cubic Pd7Ge (No. 225), neutral Pd vacancy (VPd) (next to 12 Pd), in the palladium-rich limit, using a cell of 32 atoms | SevenNet-l3i5 (machine-learned potential) | formation energy 0.9 eV